First-principles data

compound; space group; system; functional; remark; result
monoclinic ZrO2; -; C_{O}, on the O site with 3 Zr neighbours at a mean 2.09 Å, net spin 1 μB at charge +1 and 0 μB at charge 0, in a metastable form at charge 0; HISS; "one charge is never the lowest (negative U); the host also self-traps holes; such barriers missed their lab check, and real ones can be far lower"; "classical capture barrier from the configuration-coordinate curves (hole capture at charge 0) 2.10 eV; Marcus capture barrier (hole capture at charge 0) 2.06 eV"
HfO2 (hafnium oxide); Pca2_1; C_{O}, on the O site with 4 Hf neighbours at a mean 2.18 Å, net spin 0 μB at charge +6 and 1 μB at charge +5, in a metastable form at charge +5; r2SCAN meta-GGA; "it has rearranged away from the named sites; one charge is never the lowest (negative U); an unsure charge correction; a lower structure may be missing; from an extrapolated curve; such barriers missed their lab check, and real ones can be far lower"; "classical capture barrier from the configuration-coordinate curves (electron capture at charge +6) 0.11 eV; Marcus capture barrier (electron capture at charge +6) 0.06 eV; Marcus capture barrier (hole capture at charge +5) 1.21 eV"
Si; -; Ir_{Si}, net spin 1 μB at charge 0 and 0 μB at charge -1; HISS; "from an extrapolated curve; such barriers missed their lab check, and real ones can be far lower"; classical capture barrier from the configuration-coordinate curves (electron capture at charge 0) 0.02 eV
4H-SiC; P63mc; Fe on Si's site, on the hexagonal site of Si, net spin 3 μB at charge +1 and 4 μB at charge 0; r2SCAN meta-GGA; "the spin is unsure; a lower electronic state was found; the carrier changes its orbital on the way; from an extrapolated curve; such barriers missed their lab check, and real ones can be far lower"; classical capture barrier from the configuration-coordinate curves (hole capture at charge 0) 0.03 eV
β-Ga2O3; C2/m; Zr on Ga's site next to a vacancy of Ga, on the Ga site with 4 O neighbours at a mean 1.84 Å and the Ga site with 4 O neighbours at a mean 1.84 Å, net spin 1 μB at charge -1 and 0 μB at charge -2, in a metastable form at charge -1; r2SCAN meta-GGA; "it has rearranged away from the named sites; one charge is never the lowest (negative U); such barriers missed their lab check, and real ones can be far lower"; classical capture barrier from the configuration-coordinate curves (electron capture at charge -1) 0.28 eV